First-principles data

Crystal, Case, Functional, Remark, Electric quadrupole coupling constant C_Q of the O-17 nucleus [MHz], Electric field gradient asymmetry parameter
glassy Ga2O3, "O atom (bonded to 3 Ga; 3.69 Å from the defect) (the higher in coupling of 2 such) at interstitial H (charge -1; as H on metal; nearest metals Ga at 1.5 Å, Ga at 2.6 Å, Ga at 3.4 Å, Ga at 3.4 Å and Ga at 3.5 Å)", DFT (r2SCAN), such values missed their lab check; a learned potential made the glass; usually not the lowest form at this charge, 6.37, 0.48